formula & system & method & remark & result \\
\hline
α-cristobalite SiO$_{2}$(101) with 4.9 ≡Si-OH per nm² (one OH per surface Si bearing it) & etch step (*CH2)2(*O)SiF + H2O(g) → (*CH2)(*O)SiF(OH) + *CH3 (H2O breaking the Si-C back bond; CH2 in place of two of the site's O neighbours), 1.63 nm² supercell & RPBE//r2SCAN+rVV10 & r2SCAN+rVV10 missed its lab check on barriers & activation barrier (from the adsorbed state) 2.54 eV; transition-state energy (relative to the separated reactants) 2.26 eV; reverse barrier 1.98 eV \\
H-passivated Si(100)-2×1 with each dimer atom bonded to one H & reaction Si-H* + HfCp(OMe)3 → Si-OMe* + HfH(C5H5)(OMe)2 (HfCp(OMe)3 = (cyclopentadienyl)trimethoxohafnium), surface cell area 1.18 nm² & r2SCAN+rVV10 & this method missed its lab check on barriers; the saddle covers only part of the step & activation barrier (from the adsorbed state) 0.67 eV; transition-state energy (relative to the separated reactants) 0.13 eV \\